Simulation summary

Crystal, Case, Functional, Remark, Result
α-cristobalite SiO₂(101) with OSiMe3 and OH coverages of 2.4 and 2.4 nm⁻², "surface Si atom (bonded to O and 2 C, and to O of the adsorbate; 1.4 Å below the adsorbate-free surface's top heavy atom) beside reacted HCHO (turned into C2H5O (with CH3 from the slab, on Si)), coverage = 0.61/nm2", r2SCAN ΔSCF on r2SCAN+rVV10 geometries, "its lab check passed, but had no case like this; one of several forms of this termination; other products may be lower", "core-level Si 2p3/2 binding energy (from the vacuum level of the adsorbate-free surface, calibrated to one measured line) 106.62 eV; core-level Si 2p3/2 binding-energy shift (relative to the substrate's own line) -1.23 eV; initial-state part of the Si 2p3/2 shift (relative to the substrate's own line) -1.05 eV; final-state (screening) part of the Si 2p3/2 shift (relative to the substrate's own line) -0.18 eV"
hydroxylated m-HfO₂(001) surface at a bridging OH coverage of 7.6 nm⁻², "band of the antisymmetric Hf-O stretch of OH bonded to two Hf (mixed with the bend of OH bonded to two Hf; one mode per cell) at the reacting site after the step O-H* + (O)2HfCl2* → (O)3HfCl* + HCl (earlier: HfCl4 binds at O-H and loses Cl as HCl, then the grafted group loses Cl as HCl to another O-H; one surface proton had also moved), cell area 1.1 nm²", r2SCAN+rVV10, the product may have lower forms, mean length of the stretching bonds 2.170 Å; Cartesian force constant between the bond's two atoms (along the bond) 4.4 eV/Å²